r²SCAN predicts that CoCu₂Al₇ (space group P4/mnc, no. 128) has an average Co Bader charge of -5.00 e, an average Cu Bader charge of -1.87 e and an average Al Bader charge of 1.25 e. r2SCAN+rVV10 predicts that C₁₀H₁₈N₂O₂ (space group P-1, no. 2) has an average C Bader charge of 0.14 e, an average H Bader charge of 0.09 e, an average O Bader charge of -0.79 e and an average N Bader charge of -0.73 e. r2SCAN+rVV10 gives SiBiP (space group P3m1, no. 156) an average Si Bader charge of 1.47 e, an average Bi Bader charge of 0.11 e and an average P Bader charge of -1.57 e. r²SCAN gives Ti₈Mo₂Rh (space group C2/m, no. 12) an average Ti Bader charge of 0.77 e, an average Mo Bader charge of -1.73 e and an average Rh Bader charge of -2.71 e. r²SCAN predicts that NiPt2Te4 (space group C2/m) has an average Ni Bader charge of 0.18 e, an average Pt Bader charge of -0.44 e and an average Te Bader charge of 0.18 e. r2SCAN+rVV10 predicts that C₄H₅LiO₂ (space group C2/c, no. 15) has an average Li Bader charge of 0.90 e, an average H Bader charge of 0.04 e, an average C Bader charge of 0.39 e and an average O Bader charge of -1.35 e. r²SCAN gives TbPO₄ (space group I4₁/amd, no. 141) an average Tb Bader charge of 2.31 e, an average P Bader charge of 3.88 e and an average O Bader charge of -1.55 e. r2SCAN+rVV10 gives C₁₈H₁₂O₄S₄ (space group P-1, no. 2) an average C Bader charge of 0.14 e, an average H Bader charge of 0.09 e, an average O Bader charge of -1.19 e and an average S Bader charge of 0.30 e.